Simulation summary

[DFT-r2SCAN] NaZr3O2N2 (0001) surface (P63/mmc): specific surface energy = 0.72 J/m2
[DFT-r2SCAN] NbAs (11-20) surface (P-6m2): specific surface energy = 2.06 J/m2